- cubic TeZn [F-43m, no. 216], N-vacancy pair (N$_{\mathrm{Te}}$–V$_{\mathrm{Te}}$), charge +1, Cs symmetry, local vibrational mode: the highest of 6 found about its light atoms, mainly a stretch of Zn-N: PBEsol at r2SCAN's lattice (remark: the structure may be metastable in r2SCAN; further local modes may be missing) harmonic vibrational frequency (64-site supercell, single k-point) 557 1/cm
- hydroxylated α-cristobalite SiO$_{2}$(101) (single silanols, 4.9 OH/nm²), band of the rock of CH3 bonded to Si (the highest in wavenumber of 3 such; 3 modes per cell) at the reacting site before the step O-SiMe3* + AlCl3 → O-AlCl2* + SiMe3Cl (earlier: SiMe3(NMe2) binds at O-H and loses NMe2 as HNMe2), computational cell 1.6 nm² in area: r2SCAN+rVV10 (remark: such values missed their lab check in r2SCAN+rVV10) ω$_{harm}$ (intensity-weighted mean) 856 1/cm, harmonic frequency with H replaced by D 752 1/cm
- bare amorphous-InGaZnO$_{4}$ surface, band of the Ga-C stretch of CH3 bonded to Ga (one mode per cell) at the reacting site after the step AlMe2* → AlMe* + Me* (earlier: AlMe3 monomer dissociates at its bond to Me), computational cell 1.2 nm² in area: rev-vdW-DF2 (remark: such values missed their lab check in r2SCAN+rVV10; one small patch, and a learned potential made the glass; the product may have lower forms) harmonic wavenumber 574 1/cm
- wurtzite GaN [P6$_{3}$mc, no. 186], Mn-S pair (Mn$_{\mathrm{Ga}}$–S$_{\mathrm{N}}$), charge 0, Cs symmetry, local vibrational mode: the 3rd highest of 3, mainly a stretch of Mn-S, in a phonon gap: HSE06 at r2SCAN's lattice (remark: its lab check passed, but had no case like this) harmonic wavenumber 390 1/cm
- β-Si$_{3}$N$_{4}$(0001) with 6.0 NH$_{2}$/nm² and 6.0 NH/nm², band of the antisymmetric N-H stretch of hydrogen-bonded NH2 bonded to Si (mixed with the antisymmetric N-H stretch of weakly hydrogen-bonded NH2 bonded to Si; one mode per cell) at the reacting site after the step Ru(dmbd)(CO)3 → Ru(dmbd)(CO)2* + CO (dmbd = 2,3-dimethylbutadiene), computational cell 1.5 nm² in area: r2SCAN+rVV10 (remark: such values missed their lab check in r2SCAN+rVV10; the product may have lower forms) harmonic wavenumber 3633 1/cm, harmonic frequency with H replaced by D 2681 1/cm
- one-third dissociated H$_{2}$S monolayer on zinc-blende ZnS(110) (one molecule per surface Zn, fragments SH and H), band of the S-H stretch of hydrogen-bonded SH2 bonded to Zn (the higher in wavenumber of 2 such; one mode per cell) at the reacting site after the step S-H* + MoO2Cl2 → S-MoO2Cl* + HCl, computational cell 1.2 nm² in area: GGA-PBEsol (remark: the product may have lower forms) harmonic wavenumber 2190 1/cm
- bare rhodium (111) substrate, band of the antisymmetric deformation of CH3 bonded to two Rh (the lower in wavenumber of 2 such; one mode per cell) at the reacting site after the step OMe* → O* + CH3* (earlier: OMe is adsorbed alone), computational cell 1.0 nm² in area: r2SCAN+rVV10 (remark: such values missed their lab check in r2SCAN+rVV10; the product may have lower forms) harmonic wavenumber 1253 1/cm, harmonic frequency with H replaced by D 909 1/cm
- cubic BN [F-43m, no. 216], O-H pair (O$_{\mathrm{N}}$–H$_{\mathrm{i}}$), charge 0, C3v symmetry, local vibrational mode: the 2nd highest of 2, a bend or wag of H across its bond to B, 2-fold degenerate: r2SCAN meta-GGA harmonic wavenumber 1899 1/cm, wavenumber ν̃ in the harmonic approximation from the smaller displacement set of the XC functional comparison 1904 1/cm, harmonic frequency with the defect's H replaced by D 1395 1/cm
- bare Mo(110), band of the rock of CH3 bonded to C (the highest in wavenumber of 3 such; one mode per cell) at the reacting site after the step AlMe2(OiPr) → AlMe(OiPr)* + Me*, 1.1 nm² cell: r2SCAN+rVV10 (remark: such values missed their lab check in r2SCAN+rVV10; the product may have lower forms) harmonic wavenumber 1183 1/cm, harmonic frequency with H replaced by D 1011 1/cm
- bare aluminum (111) substrate, band of the antisymmetric Al-N stretch of N bonded to two Al and two C (mixed with the skeletal bend at N bonded to two Al and two C; one mode per cell) at the reacting site after the step SiMe3* → SiMe2* + Me* (earlier: SiMe3(NMe2) dissociates at its bond to NMe2), computational cell 1.1 nm² in area: rev-vdW-DF2 (remark: such values missed their lab check in r2SCAN+rVV10; the product may have lower forms) harmonic wavenumber 459 1/cm
- B1 MgO, Na-H pair (Na$_{\mathrm{Mg}}$–H$_{\mathrm{i}}$), charge 0, Cs symmetry, local vibrational mode: the highest of 3, mainly a stretch of O-H: HSE06 at r2SCAN's lattice harmonic wavenumber 3710 1/cm
- Si(110) with adsorbed H covering the rest of the surface, band of the Si-H stretch of SiH bonded to three Si (2 modes per cell) at the reacting site after the step SiH2Cl2(g) → SiH2Cl* + Cl* (at two bonded surface atoms (bare Si and bare Ge)), computational cell 1.3 nm² in area: r2SCAN+rVV10 (remark: the product may have lower forms) ω$_{harm}$ (intensity-weighted mean) 2182 1/cm, ν$_{anh}$ (Morse estimate) 2104 1/cm, harmonic frequency with H replaced by D 1569 1/cm
- zinc-blende CdTe [F-43m], F on Te's site next to a vacancy of Cd, charge -1, Cs symmetry, local vibrational mode: the 2nd highest of 2: PBEsol at r2SCAN's lattice harmonic vibrational frequency (64-site supercell, single k-point) 184 1/cm
- zinc-blende GaAs [F-43m], Si on As's site next to a vacancy of As, charge 0, C1 symmetry, local vibrational mode: the 2nd highest of 3: RPBE at r2SCAN's lattice harmonic vibrational frequency (64-site supercell, single k-point) 406 1/cm
- wurtzite AlN, Si-Zr pair (Si$_{\mathrm{Al}}$–Zr$_{\mathrm{Al}}$), charge 0, C1 symmetry, local vibrational mode: the only one, mainly a stretch of N-Si: r2SCAN meta-GGA (remark: may lie within the host's longitudinal optical band) harmonic wavenumber 931 1/cm, harmonic frequency with the defect's ²⁸Si replaced by ³⁰Si 925 1/cm, harmonic frequency ω with nitrogen-15 substituted for one nitrogen-14 atom at a distance of 1.70 Å from the defect's silicon 911 1/cm
- bixbyite O$_{3}$Y$_{2}$, Al-N pair (Al$_{\mathrm{Y}}$–N$_{\mathrm{O}}$), charge +3, C1 symmetry, local vibrational mode: the highest of 6: HSE06 at r2SCAN's lattice (remark: its lab check passed, but had no case like this) harmonic wavenumber 954 1/cm